Calculations on a surface N atom (bonded to 2 H and Si, and to Al of the adsorbate; donating an H bond to N; level with the adsorbate-free surface's top heavy atom; one of 2 alike) beside the adsorbed product of the step N-H* + AlMe2Cl → N-AlMeCl* + CH4 on β-Si3N4(0001) with 6.0 NH2 and 6.0 NH per nm² (coverage 0.67 per nm²) with r²SCAN+rVV10 (remark: the product may have lower forms) yield a r(N-H) of 1.02 angstrom, a r(N-Si) of 1.78 angstrom, a distance from surface N to the bonded Al atom of the adsorbate of 2.24 angstrom and a H···A contact length of the donated hydrogen bond (A = N) of 2.20 angstrom.